DFT results

| compound | space group | case | theory | remark | result | observed |
|---|---|---|---|---|---|---|
| tetragonal Ni<sub>2</sub>AuSn | I4/mmm | - | DFT (PBEsol) | - | elastic constant C33 203.4 GPa; elastic constant C44 79.43 GPa; Poisson's ratio (Hill average) 0.382 | - |
| rhombohedral Li<sub>2</sub>CaAg<sub>2</sub>P<sub>2</sub> | R-3m | (10-11) facet, 7.3 Å thick | HSE06 hybrid DFT | - | electron affinity 2.70 eV | - |
| tetragonal Ba<sub>3</sub>SrCa<sub>2</sub> | P4/mmm | (110) facet, 13.2 Å thick | PET-OMat-S (machine-learned potential) | - | surface energy 0.24 J/m2 | - |
| tetragonal Ta<sub>4</sub>Ru<sub>3</sub>Al | P4/mmm | - | DFT (PBEsol) | - | formation energy -0.23 eV/atom | - |
| Ta4FeP | P4/mcc | Ni substituting for Fe, 1 in 4 | r2SCAN meta-GGA | - | lattice constant a 6.096 Å; lattice constant c 5.019 Å; mean distance from the doped site to its 10 nearest neighbours 2.554 Å; change in volume per atom -0.297 % | - |
| monoclinic TiSn<sub>2</sub>S<sub>2</sub>Te<sub>3</sub>Se | Cm | - | r2SCAN+D3(BJ) | - | mean distance from Se to its 3 nearest neighbours 2.623 Å; mean distance from Te to its 3 nearest neighbours 2.881 Å | - |
| tetragonal V<sub>8</sub>Sn | I4/mmm | (101) facet, 11.5 Å thick | HISS | - | work function 3.59 eV | - |
| Mo2SeTe3 | P2/m | sheet, 2 layers | r2SCAN+rVV10 | - | electron affinity 4.15 eV | - |
| L12 TiAl<sub>3</sub> | - | Pd on the Ti site, 1/8 substitution | DFT-LDA | - | density of states within about 0.4 eV of the Fermi level 0.490 states/eV per atom | - |
| AuCu3-type YTl<sub>3</sub> | Pm-3m | (111) facet, 5.4 Å thick | r2SCAN meta-GGA | - | calculated band gap 0.00 eV | bulk YTl3 (L1_2, Pm-3m): band gap = 0 eV (a metal, no gap) |
| monoclinic SnGe<sub>3</sub>SeTe<sub>3</sub> | Pm | neutral Se antisite on the Te site (site 1 of 3), 32-atom supercell, referenced to the pure elements | SG4 | doubtful: it includes the strain energy of another functional's geometry | formation energy -0.07 eV | - |
| Pt2Cu3Zn3 | Pmmm | neutral Zn vacancy (site 1 of 3), 32-atom cell | SOGGA11 | - | density of states within about 0.4 eV of the Fermi level 0.273 states/eV per atom | - |